Computed values

## baddeleyite-type hafnium dioxide, S replacing O complexed with Si replacing Hf, charge -1, spin 1/2, on the O site with 4 Hf at a mean 2.20 Å, about C1 symmetry, nucleus: S with 1 Si at 2.26 Å and 3 Hf at 2.46 to 2.50 Å, part of the defect, 2.26 Å from the atom with the most spin
r2SCAN on HSE06 geometries results
remark: this charge is never the stable one; the isotropic part lacks core polarization
isotropic ³³S hyperfine constant: 115 MHz
³³S anisotropic hf interaction constant b (A_parallel = a_iso + 2b): 4.04 MHz